According to optB86b-vdW on r2SCAN geometries, vacancy-mediated Si diffusion in MoP (P-6m2, hexagonal) (P-site substitutional–vacancy pair, vacancy also on the P site) (remark: the same calculation in r2SCAN missed its lab check) has an activation energy of diffusion at a fixed vacancy concentration of 1.94 eV.